Simulation summary

Formula	Space group	System	Theory	Remark	Formation energy for E$_F$ in the middle of the band gap [eV]	Defect charge state q (E$_F$ at midgap) [e]
2H-MoS2	P63/mmc	Ge on S's site, with the pure elements as reservoirs	rev-vdW-DF2 with HSE06 band edges	not checked against measurements	2.75	-1
rhombohedral LaAlO$_3$	R$\bar{3}$c	Sb$_{La}$ defect, μ$_i$ = μ$_i$(pure element) for every species	rev-vdW-DF2 with HSE06 band edges	not checked against measurements	7.04	0.00